Relaxed structures from a DFT study of one Nb atom on free-standing pristine monolayer 1T-HfSe2

They can include metastable forms and reference structures, such as a clean host or a free molecule. Learned potentials proposed many of the starting structures, and made any amorphous part.

A slab (Hf16NbSe32, net moment 3 μB), relaxed in r2SCAN+rVV10:
49
Lattice="15.019 0 0 -7.5095 13.0068 0 0 0 17" pbc="T T F"
Se 4.722 2.725 6.529
Se 8.45 2.724 6.536
Se 6.585 5.951 6.535
Se 6.59 12.475 6.512
Se 0.903 2.7 6.606
Se 12.242 2.692 6.633
Se -0.934 5.967 6.621
Se 2.798 5.972 6.59
Se 10.338 5.973 6.605
Se -2.812 9.218 6.623
Se 0.93 9.21 6.618
Se 4.693 9.242 6.611
Se 8.453 9.262 6.629
Se -4.723 12.44 6.61
Se -0.943 12.449 6.594
Se 2.837 12.454 6.617
Hf 2.851 1.649 8.025
Hf 6.581 8.067 8.049
Hf 6.561 1.607 8.13
Hf 10.272 1.671 8.06
Hf 4.674 4.881 8.128
Hf 8.462 4.888 8.142
Hf 4.733 11.407 8.127
Hf 14.081 1.497 8.23
Hf 0.927 4.841 8.164
Hf -2.802 4.859 8.153
Hf -0.962 8.127 8.2
Hf 2.797 8.12 8.166
Hf 10.305 8.156 8.156
Hf -2.863 11.397 8.165
Hf 0.92 11.371 8.167
Hf 8.329 11.454 8.248
Se 4.71 0.572 9.691
Se 8.442 0.564 9.683
Se -0.94 3.762 9.732
Se 2.848 3.796 9.686
Se 6.571 3.797 9.662
Se 10.312 3.785 9.7
Se -2.833 7.038 9.724
Se 0.948 7.039 9.725
Se 4.709 7.029 9.678
Se 8.431 7.038 9.701
Se -4.726 10.318 9.738
Se -0.942 10.309 9.728
Se 2.848 10.318 9.705
Se 12.042 0.6 9.822
Se 1.156 0.68 9.812
Se 6.529 10.11 9.816
Nb 6.623 12.479 10.488

A slab (Hf16NbSe32, net moment 3 μB), relaxed in r2SCAN+rVV10:
49
Lattice="15.019 0 0 -7.5095 13.0068 0 0 0 17" pbc="T T F"
Se 4.731 2.722 6.434
Se 12.163 2.724 6.436
Se 10.315 5.919 6.447
Se -0.948 5.96 6.444
Se 2.823 5.96 6.44
Se 0.938 9.225 6.431
Se 8.448 9.184 6.422
Se -4.658 12.491 6.436
Se -0.909 12.502 6.44
Se 2.781 12.504 6.446
Se 6.538 12.489 6.431
Se 0.939 2.704 6.47
Se 8.45 2.721 6.489
Se 6.58 5.916 6.451
Se -2.825 9.224 6.465
Se 4.702 9.224 6.462
Hf 6.575 8.05 7.936
Hf 10.316 8.048 7.94
Hf -6.572 11.383 7.9
Hf -2.755 11.428 7.946
Hf 4.628 11.428 7.938
Hf 2.887 1.659 7.955
Hf 14.004 1.66 7.952
Hf -2.798 4.885 8.029
Hf 0.937 4.881 7.994
Hf 4.671 4.882 8.029
Hf -0.935 8.129 7.997
Hf 2.805 8.127 8
Hf 0.934 11.366 8.027
Hf 6.585 1.634 8.066
Hf 10.301 1.635 8.07
Hf 8.444 4.848 8.076
Se 4.677 0.532 9.571
Se 8.446 0.53 9.617
Se 12.217 0.529 9.569
Se 0.942 0.66 9.623
Se -0.936 3.792 9.568
Se 2.807 3.795 9.565
Se 6.559 3.799 9.611
Se 10.332 3.799 9.607
Se 0.935 7.044 9.556
Se -2.822 7.051 9.57
Se 4.695 7.05 9.567
Se 8.445 7.073 9.566
Se -4.575 10.245 9.613
Se 6.444 10.236 9.607
Se -0.943 10.292 9.56
Se 2.818 10.295 9.56
Nb 8.441 11.366 10.578

A slab (Hf16NbSe32, net moment 3 μB), relaxed in r2SCAN+rVV10:
49
Lattice="15.019 0 0 -7.5095 13.0068 0 0 0 17" pbc="T T F"
Se 0.864 2.712 6.432
Se 4.689 2.712 6.434
Se 8.441 2.726 6.443
Se 12.13 2.726 6.445
Se -1.017 5.953 6.435
Se 6.569 5.953 6.434
Se 0.89 9.19 6.443
Se 4.662 9.19 6.442
Se -4.733 12.413 6.421
Se 2.776 12.454 6.431
Se 2.776 5.934 6.469
Se 10.286 5.952 6.49
Se -2.866 9.148 6.45
Se 8.419 9.147 6.451
Se -0.987 12.454 6.464
Se 6.54 12.453 6.464
Hf 2.776 1.604 7.899
Hf 6.594 1.65 7.942
Hf 13.976 1.65 7.941
Hf -2.863 11.278 7.939
Hf 8.415 11.278 7.938
Hf 10.285 1.591 8.029
Hf 0.825 4.888 7.952
Hf 4.726 4.888 7.953
Hf -0.957 8.115 8.03
Hf 2.776 8.108 7.994
Hf 6.509 8.114 8.029
Hf 0.907 11.358 7.999
Hf 4.644 11.358 7.999
Hf 8.426 4.865 8.068
Hf 12.143 4.865 8.069
Hf 10.285 8.077 8.077
Se 0.775 0.464 9.608
Se 4.776 0.466 9.61
Se 8.404 0.516 9.56
Se 12.166 0.517 9.56
Se -0.962 3.76 9.57
Se 6.515 3.761 9.57
Se 10.285 3.76 9.618
Se 2.777 3.887 9.622
Se -2.847 7.028 9.61
Se 0.904 7.023 9.567
Se 4.647 7.023 9.566
Se 8.399 7.028 9.61
Se -4.734 10.303 9.567
Se -0.983 10.28 9.57
Se 2.776 10.273 9.556
Se 6.535 10.28 9.569
Nb 2.774 1.588 10.579

A slab (Hf16NbSe32, net moment 3 μB), relaxed in r2SCAN+rVV10:
49
Lattice="15.019 0 0 -7.5095 13.0068 0 0 0 17" pbc="T T F"
Se 4.703 2.719 6.745
Se 8.434 2.718 6.744
Se 6.569 5.95 6.747
Se 2.791 5.977 6.814
Se 10.348 5.975 6.813
Se -0.941 12.437 6.812
Se 0.909 2.743 6.871
Se 12.231 2.742 6.876
Se -0.939 5.962 6.871
Se -2.818 9.213 6.87
Se 0.936 9.215 6.871
Se 4.649 9.225 6.879
Se 8.488 9.224 6.875
Se -4.682 12.423 6.875
Se 2.801 12.425 6.872
Se 6.569 12.464 7.52
Hf 6.568 1.635 8.345
Hf 2.886 1.669 8.323
Hf 10.247 1.664 8.322
Hf 4.696 4.875 8.346
Hf 8.441 4.876 8.346
Hf 6.572 8.046 8.325
Hf 0.968 4.927 8.425
Hf 12.17 4.918 8.425
Hf -0.941 8.128 8.391
Hf 2.795 8.089 8.426
Hf 10.349 8.085 8.424
Hf -2.77 11.387 8.424
Hf 0.878 11.383 8.423
Hf -0.934 1.883 8.521
Hf -6.355 11.253 8.53
Hf 4.467 11.263 8.528
Se 4.726 0.579 9.93
Se 8.412 0.58 9.929
Se 2.864 3.804 9.93
Se 6.569 3.793 9.909
Se 10.275 3.805 9.93
Se 4.707 6.998 9.931
Se 8.431 6.998 9.931
Se -2.806 7.053 9.993
Se 0.924 7.051 9.994
Se -0.939 10.285 9.993
Se 1.19 0.688 10.09
Se 11.943 0.685 10.092
Se -0.942 3.899 10.11
Se 6.573 10.009 10.093
Se -4.599 10.243 10.113
Se 2.72 10.241 10.112
Nb 6.567 12.469 10.256

A slab (Hf16NbSe32, net moment 3 μB), relaxed in r2SCAN+rVV10:
49
Lattice="15.019 0 0 -7.5095 13.0068 0 0 0 17" pbc="T T F"
Se 7.003 12.609 6.21
Se -4.094 12.755 6.377
Se 1.135 2.866 6.606
Se 12.067 2.682 6.743
Se -0.973 5.968 6.814
Se -2.865 9.187 6.827
Se 4.893 2.874 6.927
Se 10.21 6.013 6.943
Se -0.734 12.568 6.925
Se 8.486 2.778 7.021
Se 2.912 6.112 7.05
Se 0.977 9.207 7.065
Se 6.533 6.135 7.242
Se 8.075 9.217 7.179
Se 2.836 12.279 7.259
Se 4.702 9.487 7.54
Hf -5.893 11.529 7.624
Hf -0.807 1.572 7.858
Hf 2.962 1.7 8.216
Hf 0.914 4.833 8.34
Hf -2.657 11.411 8.318
Hf 12.213 4.829 8.351
Hf -0.991 8.109 8.419
Hf 10.322 1.619 8.489
Hf -4.694 8.139 8.509
Nb 6.57 11.38 8.499
Hf 6.62 1.648 8.578
Hf 8.433 4.93 8.648
Hf 4.714 4.924 8.659
Hf 0.776 11.353 8.679
Hf 2.666 8.057 8.782
Hf 6.435 8.186 9.142
Hf 4.013 11.235 9.374
Se 0.927 0.269 9.459
Se -4.717 10.485 9.74
Se 12.573 0.54 9.821
Se -0.904 3.622 9.756
Se 4.652 0.55 9.933
Se 2.716 3.645 9.948
Se -2.857 6.98 9.977
Se 10.437 3.745 10.056
Se 0.735 6.883 10.072
Se -1.148 10.197 10.072
Se 8.493 0.57 10.17
Se 6.601 3.789 10.185
Se 8.581 7.076 10.255
Se 4.492 6.891 10.393
Se 2.212 10.01 10.62
Se 6.134 10.154 10.79

A slab (Hf16NbSe32, net moment 3 μB), relaxed in r2SCAN+rVV10:
49
Lattice="15.019 0 0 -7.5095 13.0068 0 0 0 17" pbc="T T F"
Se 12.002 2.825 6.269
Se 8.444 8.985 6.269
Se 10.264 5.928 6.391
Se -0.93 5.964 6.442
Se -2.813 9.222 6.442
Se 8.346 2.663 6.467
Se 6.477 5.9 6.468
Se 2.817 5.966 6.51
Se 0.977 9.238 6.493
Se 4.652 9.207 6.463
Se 2.79 12.436 6.462
Se -0.936 12.466 6.509
Se 1.076 2.708 6.564
Se -4.628 12.589 6.564
Se 4.552 2.631 6.702
Se 6.644 12.51 6.757
Hf -1.087 1.952 7.698
Hf -6.365 11.092 7.698
Hf 10.26 1.623 7.967
Hf 8.385 4.844 8.006
Hf 12.117 4.926 7.967
Hf 10.325 8.037 7.966
Hf -0.941 8.129 7.953
Hf 6.536 8.077 7.968
Hf 6.491 1.618 8.107
Hf 4.643 4.816 8.108
Hf 0.942 4.93 8.062
Hf 2.818 8.126 8.07
Hf 4.627 11.346 8.061
Hf -2.772 11.363 8.062
Hf 0.933 11.386 8.071
Hf 2.579 1.491 8.493
Se 12.223 0.643 9.515
Se -1.02 3.798 9.524
Se 10.302 3.803 9.532
Se -2.818 7.048 9.542
Se 8.442 7.024 9.532
Se -4.733 10.227 9.524
Se 6.667 10.267 9.514
Nb 7.159 12.807 9.497
Se 8.485 0.556 9.614
Se 6.576 3.798 9.645
Se 0.902 7.074 9.599
Se 4.722 7.074 9.615
Se -0.934 10.256 9.599
Se 4.751 0.43 9.709
Se 2.745 3.903 9.71
Se 2.826 10.305 9.66
Se 1.447 0.835 10.731

A slab (Hf16NbSe32, net moment 3 μB), relaxed in r2SCAN+rVV10:
49
Lattice="15.019 0 0 -7.5095 13.0068 0 0 0 17" pbc="T T F"
Se 8.48 8.864 6.269
Se 10.365 5.378 6.383
Se 6.48 5.743 6.58
Se 4.581 9.378 6.718
Se 2.733 6.042 6.836
Se 8.374 2.52 6.885
Se 12.202 2.565 6.912
Se -0.986 6.08 6.88
Se 0.78 9.333 6.946
Se 4.544 2.609 7.033
Se 2.738 12.458 6.983
Se 0.923 2.79 7.054
Se 6.631 12.653 7.079
Se -3.05 9.58 7.212
Se -1.145 12.474 7.216
Se -5.004 12.412 7.534
Hf 10.487 7.497 7.644
Hf 6.51 7.995 7.838
Hf 8.423 4.733 8.207
Hf 4.629 4.899 8.327
Hf 12.284 4.7 8.377
Hf 2.789 8.224 8.356
Hf 4.768 11.473 8.443
Hf 10.357 1.597 8.529
Hf 0.892 4.994 8.47
Hf -1.006 8.193 8.549
Hf 9.247 9.946 8.519
Hf 6.525 1.657 8.62
Hf 0.918 11.434 8.629
Hf -0.934 1.773 8.694
Hf 2.683 1.813 8.786
Hf -2.891 11.597 9.107
Nb -6.984 12.262 9.235
Se 8.582 7.22 9.424
Se -3.067 7.024 9.748
Se 4.831 7.158 9.738
Se 6.74 10.094 9.711
Se 10.248 3.859 9.912
Se 6.604 4.002 9.933
Se 0.933 7.19 10.01
Se 2.883 10.301 10.021
Se 8.435 0.588 10.145
Se -0.976 4.079 10.134
Se 2.833 4.115 10.093
Se 12.152 0.537 10.157
Se -0.943 10.263 10.256
Se 4.697 0.878 10.363
Se 0.881 1.276 10.655
Se -4.801 10.828 10.731

A slab (Hf16NbSe32, net moment 3 μB), relaxed in r2SCAN+rVV10:
49
Lattice="15.019 0 0 -7.5095 13.0068 0 0 0 17" pbc="T T F"
Se 6.143 12.622 6.209
Se 2.223 12.765 6.379
Se 12.012 2.878 6.607
Se 1.079 2.693 6.744
Se -0.9 5.978 6.814
Se 0.993 9.197 6.829
Se 8.255 2.884 6.928
Se 2.937 6.024 6.944
Se -1.138 12.578 6.927
Se 4.662 2.79 7.021
Se 10.235 6.122 7.052
Se -2.849 9.218 7.066
Se 6.614 6.145 7.242
Se 5.072 9.227 7.179
Se -4.707 12.29 7.258
Se 8.445 9.498 7.539
Hf 4.024 11.54 7.625
Hf 13.953 1.583 7.858
Hf 10.185 1.711 8.218
Hf -2.786 4.844 8.342
Hf 0.786 11.421 8.319
Hf 0.933 4.841 8.352
Hf -0.882 8.121 8.42
Hf 2.825 1.632 8.487
Hf 2.821 8.148 8.511
Nb 6.579 11.39 8.499
Hf 6.528 1.659 8.579
Hf 4.715 4.939 8.649
Hf 8.433 4.935 8.659
Hf -2.65 11.365 8.68
Hf -4.539 8.068 8.784
Hf 6.713 8.198 9.142
Hf -5.886 11.246 9.373
Se 12.222 0.28 9.461
Se 2.844 10.496 9.741
Se 0.574 0.551 9.819
Se -0.967 3.633 9.758
Se 8.496 0.561 9.933
Se 10.43 3.656 9.95
Se 0.985 6.99 9.979
Se 2.71 3.754 10.056
Se -2.607 6.895 10.073
Se -0.725 10.208 10.072
Se 4.654 0.582 10.17
Se 6.547 3.8 10.185
Se 4.568 7.086 10.256
Se 8.654 6.902 10.394
Se -4.085 10.021 10.62
Se 7.014 10.165 10.791

A slab (Hf16NbSe32, net moment 3 μB), relaxed in r2SCAN+rVV10:
49
Lattice="15.019 0 0 -7.5095 13.0068 0 0 0 17" pbc="T T F"
Se 6.228 12.757 6.209
Se 11.65 3.076 6.375
Se 2.581 12.548 6.604
Se 4.783 9.102 6.743
Se -0.894 5.925 6.824
Se 0.948 9.173 6.812
Se 8.204 2.792 6.924
Se 2.828 5.828 6.94
Se 10.131 6.08 6.923
Se 6.491 5.953 7.019
Se -1.119 12.464 7.048
Se -2.833 9.241 7.063
Se 1.12 2.376 7.176
Se 4.56 2.581 7.239
Se 8.596 9.317 7.26
Se -4.937 12.327 7.538
Hf 13.612 2.129 7.621
Hf 4.672 11.514 7.859
Hf 10.186 1.706 8.213
Hf 12.095 4.991 8.314
Hf 2.85 8.155 8.349
Hf 0.987 11.373 8.338
Hf -0.898 8.084 8.417
Hf 0.929 4.864 8.505
Hf 6.575 8.121 8.489
Nb 7.509 12.998 8.499
Hf 4.654 4.83 8.645
Hf 8.403 4.901 8.575
Hf 6.518 1.613 8.656
Hf -4.59 7.995 8.678
Hf -2.68 11.28 8.78
Hf 2.833 1.471 9.14
Hf -6.106 10.859 9.375
Se 12.442 0.66 9.458
Se -1.092 3.672 9.736
Se 2.944 10.404 9.756
Se 6.385 10.611 9.82
Se 8.624 0.522 9.945
Se 10.338 3.746 9.93
Se 1.013 7.033 9.974
Se -2.627 6.906 10.069
Se 4.677 7.158 10.055
Se -0.7 10.193 10.069
Se 6.557 3.813 10.182
Se 8.399 7.06 10.169
Se 2.721 3.885 10.251
Se 4.926 0.437 10.391
Se -4.145 9.909 10.618
Se 1.279 0.228 10.791
